Relaxed structures from a DFT study of the etch step SF4(g) → F (on 1 Zn) + SF3 (on 1 S and 1 Zn) (SF4 breaking its S-F bond) on bare zinc-blende ZnS(110)

They can include metastable forms and reference structures, such as a clean host or a free molecule. Learned potentials proposed many of the starting structures, and made any amorphous part.

A slab (F4S31Zn30), relaxed in r2SCAN+rVV10 with the first 24 atoms held:
65
Lattice="11.3905 0 0 0 10.7391 0 0 0 25" pbc="T T F"
S 1.898 3.935 6
S 5.695 3.935 6.001
S 9.492 3.935 6
S 1.898 9.304 6
S 5.695 9.304 6.001
S 9.492 9.304 6
Zn 0 5.002 6.551
Zn 3.797 5.002 6.551
Zn 7.594 5.002 6.551
Zn 0 10.372 6.551
Zn 3.797 10.372 6.551
Zn 7.594 10.372 6.551
S 0 1.351 8.039
S 3.797 1.351 8.039
S 7.594 1.351 8.039
Zn 1.899 2.705 7.959
Zn 5.695 2.704 7.959
Zn 9.492 2.705 7.959
S 0 6.721 8.039
S 3.797 6.72 8.039
S 7.594 6.72 8.039
Zn 1.899 8.074 7.959
Zn 5.695 8.073 7.959
Zn 9.492 8.074 7.959
Zn 0 0.002 9.937
Zn 7.593 0.002 9.937
S 1.897 4.001 9.933
S 5.696 4.001 9.934
S 9.492 3.998 9.938
Zn 3.797 5.362 9.921
Zn 7.595 5.365 9.93
Zn 11.389 5.366 9.929
S 1.896 9.379 9.924
S 5.698 9.379 9.924
S 9.492 9.377 9.931
Zn 3.797 10.737 9.947
S 0.001 1.346 11.841
S 3.796 1.323 11.847
S 7.592 1.346 11.841
S 0.005 6.728 11.813
S 3.797 6.745 11.788
S 7.589 6.728 11.813
Zn 1.915 2.673 11.882
Zn 5.678 2.673 11.883
Zn 9.492 2.693 11.906
Zn 1.904 8.107 11.907
Zn 5.689 8.107 11.907
Zn 9.492 8.08 11.902
Zn 7.625 5.029 13.302
Zn 11.359 5.028 13.301
Zn 3.797 5.053 13.266
Zn 0.011 10.353 13.327
Zn 7.582 10.353 13.327
Zn 3.797 10.496 13.561
S 1.898 3.97 13.823
S 5.696 3.971 13.824
S 9.492 3.929 13.875
S 1.895 9.281 13.868
S 5.699 9.281 13.868
S 9.492 9.298 13.863
F 3.798 0.952 15.247
S 3.795 2.702 15.888
F 3.792 4.148 16.621
F 2.621 2.227 16.794
F 4.966 2.229 16.799

A slab (F4S31Zn30), relaxed in r2SCAN+rVV10 with the first 24 atoms held:
65
Lattice="11.3905 0 0 0 10.7391 0 0 0 25" pbc="T T F"
S 1.898 3.935 6
S 5.695 3.935 6.001
S 9.492 3.935 6
S 1.898 9.304 6
S 5.695 9.304 6.001
S 9.492 9.304 6
Zn 0 5.002 6.551
Zn 3.797 5.002 6.551
Zn 7.594 5.002 6.551
Zn 0 10.372 6.551
Zn 3.797 10.372 6.551
Zn 7.594 10.372 6.551
S 0 1.351 8.039
S 3.797 1.351 8.039
S 7.594 1.351 8.039
Zn 1.899 2.705 7.959
Zn 5.695 2.704 7.959
Zn 9.492 2.705 7.959
S 0 6.721 8.039
S 3.797 6.72 8.039
S 7.594 6.72 8.039
Zn 1.899 8.074 7.959
Zn 5.695 8.073 7.959
Zn 9.492 8.074 7.959
S 1.897 4.013 9.921
S 5.696 4.001 9.936
S 9.491 4.003 9.936
Zn 3.804 5.369 9.93
Zn 7.591 5.369 9.933
Zn 11.384 5.372 9.931
S 1.898 9.374 9.929
S 5.699 9.371 9.929
S 9.492 9.373 9.933
Zn 0 10.736 9.932
Zn 3.801 10.731 9.938
Zn 7.592 10.738 9.936
S 3.801 1.333 11.819
S 7.591 1.346 11.834
S 0.001 1.352 11.832
Zn 1.919 2.679 11.849
S 0.006 6.729 11.822
S 3.797 6.729 11.82
S 7.585 6.722 11.824
Zn 5.683 2.691 11.906
Zn 9.486 2.697 11.904
Zn 1.911 8.099 11.911
Zn 5.686 8.101 11.917
Zn 9.484 8.07 11.903
Zn 3.849 5.019 13.298
Zn 7.594 5.006 13.307
Zn 11.352 5.014 13.298
Zn 11.379 10.347 13.295
Zn 7.579 10.365 13.328
Zn 3.816 10.519 13.53
S 1.907 3.969 13.795
S 5.707 3.924 13.873
S 9.487 3.925 13.871
S 1.895 9.313 13.862
S 5.693 9.296 13.875
S 9.485 9.297 13.863
F 3.725 1.123 15.136
S 2.039 1.644 15.673
F 0.62 2.12 16.295
F 2.789 2.709 16.512
F 2.127 0.488 16.723

A slab (F4S31Zn30), relaxed in r2SCAN+rVV10 with the first 24 atoms held:
65
Lattice="11.3905 0 0 0 10.7391 0 0 0 25" pbc="T T F"
S 1.898 3.935 6
S 5.695 3.935 6.001
S 9.492 3.935 6
S 1.898 9.304 6
S 5.695 9.304 6.001
S 9.492 9.304 6
Zn 0 5.002 6.551
Zn 3.797 5.002 6.551
Zn 7.594 5.002 6.551
Zn 0 10.372 6.551
Zn 3.797 10.372 6.551
Zn 7.594 10.372 6.551
S 0 1.351 8.039
S 3.797 1.351 8.039
S 7.594 1.351 8.039
Zn 1.899 2.705 7.959
Zn 5.695 2.704 7.959
Zn 9.492 2.705 7.959
S 0 6.721 8.039
S 3.797 6.72 8.039
S 7.594 6.72 8.039
Zn 1.899 8.074 7.959
Zn 5.695 8.073 7.959
Zn 9.492 8.074 7.959
S 1.894 4.006 9.93
S 5.698 4.005 9.932
S 9.494 4.002 9.933
Zn 3.796 5.363 9.929
Zn 7.596 5.367 9.931
Zn 11.389 5.37 9.932
S 1.898 9.37 9.932
S 5.696 9.372 9.932
S 9.493 9.373 9.934
Zn 0.002 10.737 9.934
Zn 3.795 10.732 9.933
Zn 7.595 10.737 9.932
S 0.003 1.347 11.831
S 3.795 1.362 11.8
S 7.594 1.354 11.824
S 0.004 6.724 11.824
S 3.793 6.71 11.828
S 7.595 6.722 11.824
Zn 1.9 2.706 11.902
Zn 5.69 2.705 11.906
Zn 9.497 2.701 11.905
Zn 1.908 8.081 11.908
Zn 5.684 8.058 11.888
Zn 9.495 8.073 11.905
Zn 0.003 5.003 13.305
Zn 3.797 4.989 13.313
Zn 7.595 5.001 13.305
Zn 0.009 10.365 13.32
Zn 7.604 10.371 13.302
Zn 3.774 10.509 13.422
S 5.691 9.314 13.831
S 1.896 3.931 13.866
S 5.701 3.933 13.869
S 9.495 3.937 13.862
S 1.906 9.299 13.861
S 9.494 9.303 13.868
F 3.9 0.947 15.231
F 5.899 0.732 16.325
S 4.597 10.65 16.524
F 3.861 0.854 17.518
F 5.293 9.872 17.771
